Simulation summary

Within r²SCAN+D4, (C6O2Br4)(Cl2) [P2_1/c, No. 14] is found to have a net magnetic moment of 0.00 μB/atom.
Within r²SCAN, VWB2 [Amm2, No. 38] is found to have a net magnetic moment of 0.00 μB/atom.
CaSn2Cl6 [Amm2, No. 38] was studied in r²SCAN, where its net magnetic moment equals 0.00 μB/atom.
Within r²SCAN, CsPbO(CO3) [Cm, No. 8] is found to have a net magnetic moment of 0.00 μB/atom.
Within r²SCAN+U, RuVF8 [P-1] is found to have a net magnetic moment of 0.00 μB/atom.
BaCdSb [C2/m, No. 12] was studied in r²SCAN, where its net magnetic moment equals 0.00 μB/atom.
Within r²SCAN+rVV10, W4Si8N16Se3 [P-1, No. 2] is found to have a net magnetic moment of 0.00 μB/atom.
KCoTaCl7 [P4_2/mmc, No. 131] was studied in r²SCAN+rVV10 (remark: the magnetic order is undecided), where its net magnetic moment equals 0.37 μB/atom.
mercury telluride [Pa-3, No. 205] was studied in PBE, where its net magnetic moment equals 0.00 μB/atom.
Within r²SCAN, K4CdAs2 [R-3m, No. 166] is found to have a net magnetic moment of 0.00 μB/atom.
Within r²SCAN+U, Li2MnCrO4 [P-1, No. 2] is found to have a net magnetic moment of 0.00 μB/atom.
NbTe2I2 [P-1, No. 2] was studied in r²SCAN+rVV10, where its net magnetic moment equals 0.00 μB/atom.